Within EAM (force field), the (100) surface of Ni3Fe [P4/nmm] (7.3 Å film) is found to have a surface energy σ of 1.98 J/m2.
the Pd₂La₂O₅(101) surface [P4₂/m, tetragonal] (film 8.5 angstroms in thickness) was studied in r2SCAN meta-GGA, where its calculated E_g equals 0.97 eV.
A neutral Co interstitial in Rb2CoSe2 [Ibam] (30-atom cell, from the pure elements) was studied in SevenNet-l3i5 (machine-learned potential) (remark: not the ground state), where its formation enthalpy equals 1.33 eV.
NiPtFe₂Mn₂ [Amm2, orthorhombic] was studied in HSE12s, where its density of states within about 0.4 eV of the Fermi energy equals 0.391 states/eV per atom, its spin polarisation of the electronic states near the Fermi level equals -56.33 % and its largest local spin magnetic moment μ_spin equals 3.973 μ_B.